DFT results

Q: What does r2SCAN+rVV10 give for Ba₂CaBi₂ in No. 36?
A: The ρ_calc is 5.61 g/cc, the energy relative to competing phases is 1 meV per atom and the cohesive energy is 3.51 eV per atom.

Q: What does r2SCAN+rVV10 give for ordered AgGa₀.₅Al₀.₅Te₂ in No. 82?
A: The elongation of the equilibrium crystal habit is 1.2, the degree of flatness of the equilibrium particle shape is 1, the surface area fraction of the dominant form on the equilibrium crystal shape is 43 %, the average surface energy γ_avg of the Wulff particle is 0.43 J/m^2, the ΔE_f (5 nm particle) is -0.242 eV per atom and the Wadell sphericity of the Wulff polyhedron is 0.93.